Calculated properties

| formula | symmetry | system | theory | remark | solution energy referenced to the solute's elemental chemical potential [eV] |
|---|---|---|---|---|---|
| CrSi2-type TaGe2 | - | dilute limit of Zn doping | DFT-r2SCAN | it replaces Ge; with a chemical potential of 0.0 eV for the replaced atom | -0.08 |
| Mn2Al3 | P4132 | dilute Sn solute | DFT-r2SCAN | it replaces Al; with a chemical potential of -0.16 eV for the replaced atom | 1.12 |
| full-Heusler Co2FeAl | - | dilute limit of Sn doping | DFT-r2SCAN | it replaces Al; with a chemical potential of -1.12 eV for the replaced atom | 0.38 |
| V2GaC MAX phase | - | dilute limit of As doping | DFT-r2SCAN | it replaces Ga; with a chemical potential of -0.66 eV for the replaced atom | -0.55 |
| Sc2RuAl3 | P63/mmc | dilute Mn solute | DFT-r2SCAN | it replaces Ru; with a chemical potential of -1.65 eV for the replaced atom | -0.52 |
| C49 TiSi2 | - | dilute limit of Sr doping | DFT-r2SCAN | it replaces Ti; with a chemical potential of -1.64 eV for the replaced atom | 2.75 |
| Mo3Co2N | P4_132 | dilute limit of Rh doping | DFT-r2SCAN | it replaces Co; with a chemical potential of 0.0 eV for the replaced atom | -0.60 |
| C54 TiGe2 | - | dilute carbon-on-germanium substitution (C_Ge) | DFT-r2SCAN | with a chemical potential of 0.0 eV for the replaced atom | 3.18 |
| CoRu7 | P-6m2 | dilute limit of Cu doping | DFT-r2SCAN | it replaces Co; with a chemical potential of 0.0 eV for the replaced atom | 0.49 |
| TiW7 | P4/mmm | dilute Hf solute | DFT-r2SCAN | it replaces Ti; with a chemical potential of -0.36 eV for the replaced atom | 0.26 |
| Hf2AlSi2 | Immm | dilute boron-on-silicon substitution (B_Si) | DFT-r2SCAN | with a chemical potential of 0.0 eV for the replaced atom | 0.24 |
| La5Ru3Al2 | I2_13 | dilute limit of As doping | DFT-r2SCAN | it replaces Al; with a chemical potential of -1.09 eV for the replaced atom | -2.39 |
| Mn3IrGe | P2_13 | dilute limit of Mo doping | DFT-r2SCAN | it replaces Mn; with a chemical potential of -0.2 eV for the replaced atom | 0.51 |
| CoPd | Cmcm | dilute limit of Zr doping | DFT-r2SCAN | it replaces Co; with a chemical potential of 0.0 eV for the replaced atom | -1.43 |
| Fe6Ge5 | C2/m | dilute boron-on-germanium substitution (B_Ge) | DFT-r2SCAN | with a chemical potential of 0.0 eV for the replaced atom | 0.47 |
| rocksalt TiN | - | dilute vanadium-on-titanium substitution | DFT-r2SCAN | with a chemical potential of -2.86 eV for the replaced atom | -1.52 |